Computed values

formula	symmetry	system	functional	remark	result
Sn$_{2}$Al$_{3}$AgCa$_{3}$	P-62m, no. 189	-	TM	-	density of states within about 0.2 eV of the Fermi level 0.280 states/eV per atom
PrIrSi	P4/nmm	-	PBEsol	-	net magnetic moment 0.74 μB per atom
CdPb$_{3}$Se$_{4}$	C2/m, no. 12	-	r²SCAN	doubtful	static dielectric constant 121.3
Al$_{8}$As$_{7}$N	F-43m, no. 216	-	PBEsol	-	formation energy -0.42 eV per atom
Zr5Al2	C2/m	at 6 GPa	LDA	-	density of states within about 0.2 eV of the Fermi level 0.890 states/eV per atom
CMo$_{2}$	P-3m1, no. 164	-	r²SCAN	-	density of states within about 0.4 eV of the Fermi level 0.494 states/eV per atom
ZrAg$_{3}$Y$_{3}$Te$_{8}$	R-3m, no. 166	-	r²SCAN	-	formation energy -1.03 eV per atom
ordered Mg0.5Hg0.5S0.25Se0.25Te0.5	Cmm2, orthorhombic	cell parameters taken from Cd2Hg2SSeTe2	PET-OMAD-S (machine-learned potential)	-	lowest optical phonon at the zone centre (negative if imaginary) 18.50 cm⁻¹